DFT results

r²SCAN gives triclinic SrAuF6 in P-1 a specific heat capacity at constant volume cV (T = 298 K) of 0.430 kJ/(kg K). HSE06 with spin–orbit coupling gives negative charge carriers (e⁻) in tetragonal TiGeO3 in I4/m a 600 K Seebeck coefficient when doped to 1e+18 carriers per cubic centimeter of -601 uV/K, a 600 K Seebeck coefficient when doped to 1e+19 carriers per cubic centimeter of -403 uV/K, a 600 K Seebeck coefficient when doped to 1e+20 carriers per cubic centimeter of -213 uV/K and a 600 K Seebeck coefficient when doped to 1e+21 carriers per cubic centimeter of -51 uV/K.